Simulation summary

With HSE06 hybrid DFT, we obtain for Pu(BH4)2 (space group R-3m) a calculated smallest direct gap of 1.25 eV. With r2SCAN meta-GGA, we obtain for Zr2IrSi2 (space group Immm) a CIE L* of 75, a color coordinate a* of -2, a b* (CIELAB color) of 4 and a C*ab of 4. Calculations on Mg5Pt6Au (space group Immm) with r2SCAN meta-GGA yield a DOS at EF with SOC of 0.27 per eV per atom. With r2SCAN meta-GGA, we obtain for La3Mg9Ag2 (space group Immm) an unscreened free-carrier plasma energy ħω_p of 2.75 eV, an unscreened plasma energy (minimum over polarisation directions) of 2.51 eV, an energy of the lowest plasmon mode of 10.37 eV, a plasmonic quality factor −ε1/ε2 at 633 nm of 0.74, a solar-weighted absorptance of an optically thick sample of 32 % and a visible light transmission (VLT) through a 10 nm film of 31 %. With r2SCAN meta-GGA, we obtain for Ca6MgGa5 (space group Cmmm) a stiffness coefficient c11 of 87.8 GPa, a stiffness coefficient c12 of 3.0 GPa, a stiffness coefficient c13 of 32.2 GPa, a stiffness coefficient c22 of 85.8 GPa, a stiffness coefficient c23 of 29.7 GPa and a stiffness coefficient c33 of 48.1 GPa. Calculations on ErCo3Ga2 (space group P6/mmm) with r2SCAN meta-GGA yield an electronic density of states at the Fermi level N(EF) of 0.54 per eV per atom. With r2SCAN meta-GGA, we obtain for LiYbGaF6 (space group P-31c) an Yb 5d PDOS at EF (states/eV/Yb atom) of 0.00, an Yb 4f PDOS at EF (states/eV/Yb atom) of 2.99, a Ga 4s PDOS at EF (states/eV/Ga atom) of 0.004, a Ga 4p PDOS at EF (states/eV/Ga atom) of 0.001 and a F 2p PDOS at EF (states/eV/F atom) of 0.002. With r2SCAN meta-GGA, we obtain for Hf4RhCu (space group P4/mmm) a Re εr at 633 nm wavelength of 3.6 and an imaginary relative permittivity (2nk) at 633 nm of 21. Calculations on In6IBr5 (space group C2/m) with HSE06 hybrid DFT yield a calculated energy band gap of 1.14 eV. Calculations on ZnAlON (space group Pmc21) with r2SCAN meta-GGA yield a magnitude of CQ(Al) of 11.7 MHz, a position of the highest-frequency peak in the aluminum NQR spectrum of 3.51 MHz, a zz component of the O electric-field-gradient tensor in its principal axis system of 1.81 ×10²¹ V/m², an electric field gradient asymmetry η at the oxygen nucleus of 0.51, a magnitude of CQ(O) of 1.12 MHz and a position of the highest-frequency peak in the oxygen NQR spectrum of 0.320 MHz. With r2SCAN meta-GGA, we obtain for La4YCu5 (space group P4/mmm) a bandwidth of hyperbolic dispersion of 0.00 eV and an average interband ε₂ between 800 and 2500 nm of 24. Calculations on Ba2PdP2 (space group C2/m) with r²SCAN+rVV10 yield a Bader volume averaged over Ba sites of 26.9 Å^3, a Bader volume averaged over Pd sites of 22.6 Å^3 and a Bader volume averaged over P sites of 27.9 Å^3. With r²SCAN+rVV10, we obtain for Y6Ge2SbSe3 (space group C2/m) a mean Bader charge on yttrium atoms of 1.75 e, a mean Bader charge on germanium atoms of -2.11 e, a mean Bader charge on antimony atoms of -1.77 e and a mean Bader charge on selenium atoms of -1.50 e. Calculations on PdScTeO6 (space group P4_2nm) with r2SCAN meta-GGA yield a density ρ of 5.92 g/cc. Calculations on Bi2CoMnO6 (space group C2/c) with r²SCAN+U shifted to the HSE06 gap yield a refractive index n (λ → ∞) of 2.63, a clamped-ion dielectric permittivity ε(∞) of 6.94, a refractive index at 589 nm of 2.86, a long-wavelength birefringence of 0.063, a birefringence (λ = 589 nm) of 0.096 and a lowest photon energy with direct absorption coefficient α_dir ≥ 1 μm⁻¹ of 2.57 eV. With HSE06 hybrid DFT, we obtain for Na2Cu7O2(SeO3)4Cl4 (space group P-1) a calculated smallest direct gap of 3.21 eV. With r2SCAN meta-GGA, we obtain for AgInGe2O6 (space group C2/c) a B/G of 2.73, a longitudinal speed of sound of 5.00 km/s, a S-wave velocity VS of 2.48 km/s, a vm of 2.78 km/s, a ΘD of 352 K and a lower limit of lattice thermal conductivity of 1.0 W/mK. With r²SCAN with spin–orbit coupling, we obtain for Y6CrSb2 (space group P-62m) an anisotropy constant K of -0.14 MJ/m³ and a magnetic anisotropy energy (MAE) of -0.22 meV per magnetic atom. Calculations on BaMn2C2 (space group I4/mmm) with r2SCAN meta-GGA yield an Im ε_inter at ħω = 3 eV of 6.9 and an Im ε_inter at ħω = 5 eV of 8.5. With r2SCAN meta-GGA, we obtain for MnAg2Au8 (space group C2/m) a stiffness coefficient c44 of 42.0 GPa, a stiffness coefficient c55 of 22.9 GPa, a stiffness coefficient c66 of 41.1 GPa, a stiffness coefficient c15 of -5.9 GPa, a stiffness coefficient c25 of 1.0 GPa and a stiffness coefficient c35 of 7.2 GPa. Calculations on the 121Sb Mössbauer spectrum of Na6TlSb4 (space group C2/c) with r²SCAN+rVV10 yield a site-averaged isomer shift δIS (rel. to InSb) of -0.61 mm/s. Calculations on Sc2AgZn3 (space group Pmm2) with r2SCAN meta-GGA yield an Im ε_inter at ħω = 3 eV of 7.6 and an Im ε_inter at ħω = 5 eV of 9.7. With r²SCAN with spin–orbit coupling, we obtain for NH4I3 (space group Pnma) a spin splitting of the valence band of 0.00 meV, a spin-splitting parameter α of the valence band of 0.00 eV Å, a conduction-band spin splitting of 0.00 meV and a coefficient α of the linear-in-k spin splitting in the conduction band of 0.00 eV Å. With r2SCAN meta-GGA, we obtain for Lu4CoB13 (space group P4/mnc) a small-sphere absorption in water over the 400–700 nm range of 17 μm²/μm³ and a small-sphere absorption in water over the 700–1350 nm range of 7.2 μm²/μm³.